{"formula": "AgZnInTe3", "sg": "C2221", "case": "(101) surface", "xc": "r2SCAN", "E_surf [J/m^2]": 0.29}